First-principles data

r2SCAN+rVV10 predicts that Rb2SeBr2Cl4 (I4/mmm) has a formation energy per atom of -1.3 eV per atom. r²SCAN gives Ba3Si5 (Cmcm) a formation energy per atom of -0.5 eV per atom.